First-principles data

- amorphous In-Ga-Zn oxide (In:Ga:Zn = 1:2:1), In atom (bonded to 5 O; to 6 O without the defect; 3.91 Å from the defect) at an O vacancy (charge 0; the missing O was bonded to 3 Ga; nearest metals Ga at 1.5 Å, Ga at 1.7 Å, Ga at 2.6 Å, Ga at 3.4 Å and Zn at 3.4 Å): LAK on r²SCAN geometries (remark: such values missed their lab check, which had only other elements; a learned potential made the glass) ¹¹⁵In quadrupole coupling C_Q (eQV_zz/h) 190 MHz
- bare amorphous InGaZnO4, F atom (bonded to Mo, and to Zn of the surface) of intact adsorbed MoF6, coverage 0.86 per nm²: r²SCAN ΔSCF on r²SCAN+rVV10 geometries (remark: not checked against measurements; one small patch, and a learned potential made the glass; partly dissociated, with a bond stretched by over 18%; a bond of the surface opens) chemical shift ΔE_b of the fluorine 1s binding energy relative to fluorine bonded to molybdenum in MoF6 vapour -2.26 eV, initial-state contribution to the F 1s core-level shift relative to F bonded to Mo in gas-phase MoF6 -1.12 eV, final-state relaxation contribution to the F 1s chemical shift from fluorine bonded to molybdenum in the free MoF6 molecule -1.14 eV
- AbC CbA-stacked bilayer SnSe2 with antiparallel layer orientation, strain: -4% biaxial, stacking order: bottom → top, anions: uppercase: LDA (remark: not checked against measurements) E − E(AbC AcB) 85.36 meV per unit cell, interlayer separation measured between the facing planes of atoms 3.707 angstrom
- heterostructure of monolayer WS2 on polar monolayer CuGaP2Se6, 2×2 overlayer on a 1×1 polar substrate strained to fit, Cu side up, substrate P↑ (toward WS2): HSE06 on r²SCAN+rVV10 geometries (remark: not checked against measurements) conduction band offset of WS2 relative to the polar layer 0.363 eV, energy of the WS2 conduction band bottom minus the vacuum energy under the polar layer -4.128 eV
- amorphous indium gallium zinc oxide with an atomic ratio of In:Ga:Zn = 1:1:2, O atom (neighbours In at 2.06 Å (which has 5 O), In at 2.10 Å (4 O), In at 2.13 Å (6 O); 3.39 Å from the defect) at an O vacancy (charge +1; the missing O was bonded to 3 In and 1 Zn; nearest metals Zn at 1.9 Å, In at 2.1 Å, In at 2.4 Å, In at 2.7 Å and Zn at 3.6 Å): r2SCAN (remark: a learned potential made the glass; it may ionize in a larger cell; this form is never the stable one in HSE06) s-orbital spin population in the atom's PAW sphere 0.006 electrons, p component of the local spin magnetization in the PAW sphere 0.053 electrons
- HfO2 with the tetragonal P42/nmc structure, in-plane cell vectors of the polar phase's (001) plane scaled by -3% biaxial strain, own orientation of lowest energy: r2SCAN (remark: not checked against measurements) shortest cell edge in the pseudocubic setting 4.879 angstrom, intermediate pseudocubic lattice parameter 5.089 angstrom, longest edge of the pseudocubic cell 5.248 angstrom
- OH-covered a-SiO2 with 4.1 OH nm⁻², reaction O-H* + SiMe3Cl → O-SiMe3* + HCl (first ligand exchange), A = 1.45 nm² per surface cell: transition-state theory on ωB97M-V//r²SCAN+rVV10 (remark: r2SCAN+rVV10 missed its lab check on barriers; one patch of a glass that a learned potential made; the reference surface relaxed to a lower form) base-10 logarithm of the per-site rate (s⁻¹, per free site) of barrier crossing from the gas at 1 Torr and 100 °C -7.2, base-10 logarithm of the per-site rate (s⁻¹, per free site) of barrier crossing from the gas at 1 Torr and 200 °C -5.6, base-10 logarithm of the per-site rate (s⁻¹, per free site) of barrier crossing from the gas at 1 Torr and 300 °C -4.6, base-10 logarithm of the per-site rate (s⁻¹, per free site) of barrier crossing from the gas at 1 Torr and 400 °C -3.9, log10 of the rate constant in s⁻¹ from the adsorbed state at 100 °C -6.3, log10 of the rate constant in s⁻¹ from the adsorbed state at 200 °C -2.5
- phosphosilicate glass with one P to eight Si (modelled as Si32P4O74), one Ne atom, at one cell's lowest site, centred 2.96 Å from the nearest atom of the undisturbed glass, closest contact Ne to O 2.96 Å: PBE0-D3(BJ) on r²SCAN+rVV10 geometries (remark: not checked against measurements; the glass is a bond-switching model) incorporation energy E_inc (free-gas reference, negative means bound) -0.09 eV
- Ru (0001), bare, reaction Ru(tmm)(CO)3 → C7H5O3Ru* + H* (by C-H scission; Ru(tmm)(CO)3 = tricarbonyl(trimethylenemethane)ruthenium) at a full inhibitor layer of acetylacetone (enol) (bound by Hacac → C5H7O2* + ½ H2; 2.5 per nm²), less one molecule per cell,, A = 1.57 nm² per cell: r²SCAN+rVV10 transition-state C–H distance (reacting atoms) 1.61 angstrom, transition-state H–Ru distance (reacting atoms) 1.64 angstrom, transition-state C–Ru distance (reacting atoms) 2.08 angstrom
- Si0.5Ge0.5(100)(2×1) surface with one hydrogen atom bonded to each end of every dimer, O atom (in C5H11O2; bonded to C, and to Si of the surface) of reacted tBuCOOH (turned into C5H11O2 (with H from the slab, on Si)), at a coverage of 0.82/nm²: PBEsol ΔSCF on r²SCAN+rVV10 geometries (remark: one random arrangement of the alloy; other products may be lower) binding energy E_b of the oxygen 1s level with respect to the vacuum level of the surface without adsorbates (calibrated to one measured line) 536.31 eV
- the reaction W((CH3)3CN)* → W(CH3C(CH2)(CH3)N)* + H* on Si-terminated tetragonal WSi2(112): RPBE//rev-vdW-DF2 (remark: this method puts whole depositions too far uphill) reaction energy relative to isolated adsorbed species, without coadsorbate interactions 0.26 eV
- amorphous In-Ga oxide (In:Ga = 2:1), O atom (bonded to 3 In at 2.02 to 2.39 Å), defect-free, quenched sample 1: r2SCAN (remark: such values missed their lab check; a learned potential made the glass) C_Q(¹⁷O) 5.52 MHz, EFG asymmetry parameter η 0.81